First-principles data

Compound  Space group  Functional  Remark  V/N [Å³ per atom]
Mg4TiAg5  P4/mmm  PET-OMat-S (machine-learned potential)  doubtful: it relaxed to a cell whose proportions differ from the given one's by over 8%  18